Computed values

PBEsol on HSE06 geometries run on GaP, complex of oxygen on the phosphorus site and silicon on the gallium site, charge -1, spin 1/2, about C1 symmetry, nucleus: P with 4 Ga at 2.35 to 2.57 Å, 5.22 Å from the atom with the most spin (remark: this charge is never the stable one; the isotropic part lacks core polarization; in a test radical the isotropic part was over 25% off the all-electron value) finished: isotropic hfcc a(³¹P) = 248 MHz, ³¹P anisotropic hyperfine coupling constant b (A∥ = a + 2b) = 7.92 MHz